{"formula": "SrRh2Zn2", "sg": "#139", "xc": "DFT-HSE06", "computed electronic band gap [eV]": 0.00}